First-principles data

SiO2/Al0.25Ga0.75N structure with polar interfaces, N atom (bonded to 4 Ga at 1.94 to 1.95 Å; 5.8 Å into the Al0.25Ga0.75N from the interface at the N face (000-1) of Al0.25Ga0.75N) in a stack by HSE06 (remark: one small model of the interface) -> N IAO charge (ground state) -0.86 e
amorphous SiO2 with a surface OH density of 4.1 nm⁻², etch step (*O)SiF3 + FNO(g) → *ONO + SiF4(g) (FNO breaking the last Si-O back bond; once the site has reacted with 2 HF), Si site, reactant r(Si-F) = 1.56, 1.57, 1.57 Å and r(Si-O) = 1.60 Å, rupture of the 1.60 Å bond, A_cell = 1.45 nm² by rev-vdW-DF2//r2SCAN+rVV10 (remark: not checked against measurements; one patch of a glass that a learned potential made; one site of one small amorphous model; the surface is metastable, as it has a lower form) -> E_ads of the reactant (negative if bound) -0.38 eV, net energy change from isolated reactants to isolated products 0.00 eV, ΔE_rxn from isolated reactants to adsorbed products (before desorption) -0.08 eV, E_des of the gaseous product 0.08 eV
TiF adsorbate on the silicon-terminated (111) face of C54-structured TiSi2 already covered by 8.8 additional silicon atoms per square nanometer, slab cell with a surface area of 1.36 nm² by r2SCAN+rVV10//rev-vdW-DF2 (remark: the same calculation in rev-vdW-DF2 missed its lab check on clean surfaces) -> formation energy E_f with respect to solid titanium and gaseous HF and H2 -2.75 eV, change in adsorption energy relative to the clean surface (positive = weaker binding) -0.24 eV
hcp Ru Σ7 (21-30)[0001] symmetric tilt GB with Al at the boundary, sitting substitutionally on Ru positions, solute excess counted as 3.28 solute atoms per nm² by LAK + Landauer transport (remark: the same calculation in r2SCAN missed its lab check on pure metals' clean boundaries; may not be converged) -> excess specific resistance relative to the clean boundary 0.211 fΩ m², resistance–area product (RA) 0.789 fΩ m², average reflection probability R 53.6 %, Landauer G/A 0.6793 ×10¹⁵ S/m²
polar orthorhombic (Pca21) HfO2 with Al on 18.8% of the cation sites and compensating vacancies on 4.69% of the O sites, stress-free, one quasi-random Hf26Al6O61 cell, single domain, axis 1 the long one and 3 along the polarization as counted from fluorite by r2SCAN+rVV10 (remark: not checked against measurements; the polar phase is strongly distorted; uncertain, as one strain is very soft) -> d33 piezoelectric coefficient -14.7 pm/V, d31 piezoelectric coefficient -10.4 pm/V, d32 piezoelectric coefficient 2.1 pm/V, d15 piezoelectric coefficient -13.6 pm/V, d24 piezoelectric coefficient 11.4 pm/V
amorphous In-Ga oxide (In:Ga = 3:1), Ga atom (bonded to 5 O at 1.89 to 2.00 Å), defect-free, quenched sample 1 by HSE06 on r2SCAN geometries (remark: such values missed their lab check; a learned potential made the glass; the sign means little, as η is near 1) -> ⁷¹Ga quadrupole coupling constant (C_Q) 25.0 MHz
amorphous hydrogenated silicon carbide (a-SiC:H) containing 42 at.% hydrogen (Si40C44H60 model), reaction Si-Si + H2 → Si-H + H-Si of one molecule with one Si-Si bond, breaking one 2.4 Å bond picked to give a low-energy transition state, where the target Si bonds to 3 C and 1 Si and the outgoing Si to 3 C and 1 Si, making angles of 96°, 101° and 118° with the bond being broken by transition-state theory on r2SCAN+rVV10 (remark: not checked against measurements; the glass is a bond-switching model; other bonds change too; the highest of 2 saddles; no tunnelling or back reaction) -> common logarithm of the preexponential factor A in s⁻¹ (T = 900 °C, zero-point contribution included) 9.5
amorphous In-Ga-Zn oxide (In:Ga:Zn = 1:3:2), O atom (bonded to 2 Ga and 1 Zn; 3.31 Å from the defect) at an O vacancy (charge 0; the missing O was bonded to 2 In and 1 Ga; nearest metals In at 1.6 Å, Ga at 1.9 Å, In at 2.0 Å, Ga at 3.2 Å and Ga at 3.2 Å) by LAK on r2SCAN geometries (remark: such values missed their lab check; a learned potential made the glass) -> C_Q (e²qQ/h) of ¹⁷O -4.02 MHz